formula & symmetry & functional & heat of formation [eV atom⁻¹] \\
\hline
V5S8 & P63/mmc & r2SCAN & -1.18 \\
Hf$_2$GeSeS$_4$ & R-3m, no. 166 & r2SCAN & -1.42 \\